Computed values

- Th4SiAs3 (space group P2/c): DFT-r2SCAN r2SCAN electron-phonon resistivity at 300 K in the lowest-resistivity direction 19.82 micro-ohm cm
- SrCa2Zn4 (space group Immm): DFT-r2SCAN incompressibility 35 GPa
- Y6Ir2O (space group P2_1/c): DFT-r2SCAN formation energy -1.22 eV atom⁻¹
- Sr5Bi3O12 (space group P-1): DFT-r2SCAN width of the transparency window above the lowest plasmon 0.71 eV, photon-energy span of the hyperbolic band 0.43 eV, chroma 11, color coordinate L* 48, a* -3, b* value 10